Calculated properties

Within r²SCAN+rVV10, an isolated ZnO(0001) slab of 10 cation planes built from the P6_3mc wurtzite phase (cell: 2×2, cell area: 36 Å², adsorbates per cell: 2 × (F⁻ on positive face + H⁺ on negative face)) (remark: not checked against measurements) is found to have a mean M–(μ_3-O) bond distance on the face with negative bound charge of 1.89 Å, a mean Bader charge on O atoms coordinated to 3 cations on the negatively poled surface of -1.25 e, a mean bond length ⟨d⟩ between OH and its 3 cation neighbours on the face with negative bound charge of 2.05 Å and a mean Bader charge of μ_3-OH on the face at the negative end of the polarization of -0.65 e.
a freestanding (111)-oriented Hf0.5Zr0.5O2 thin film 10 cation layers thick, cut from the ferroelectric orthorhombic Pca2_1 phase (polar along c, Hf and Zr ordered in alternate layers, positive face with 4 adsorbed H2O minus 1 H⁺, negative face with 4 adsorbed H2O plus 1 H⁺, all per 45 Å²) was studied in r²SCAN+rVV10 (remark: not checked against measurements), where its average bond length of 3-fold coordinated O at the positive polar surface equals 2.13 Å, its mean Bader charge of 3-coordinate oxygen at the positively polarised face equals -1.31 e, its average bond length of 4-fold coordinated O at the positive polar surface equals 2.20 Å, its mean Bader charge of 4-coordinate oxygen at the positively polarised face equals -1.34 e, its average M–OH bond length for OH attached to 1 metal center at the P+ surface equals 2.19 Å and its mean net charge from Bader analysis of OH with 1 cation neighbour on the polarisation's positive face equals -0.72 e.